Computed values

crystal; space group; system; method; remark; result
tantalum niobium phosphide TaNbP2; Pmm2; -; rev-vdW-DF2; -; density of states within about 0.4 eV of the Fermi level 0.234 states/eV per atom
Co6AgNi; P-6m2; -; PET-OMat-S (machine-learned potential); -; bulk modulus 170 GPa
S2SeTeZr2; -; 2D sheet; DFT (PBE); -; calculated band gap 0.0 eV
bcc elemental lithium; -; b.c.c. input cell; PBE+D3(BJ); doubtful: it includes the strain energy of another functional's geometry; energy relative to the fcc structure 6.38 meV/atom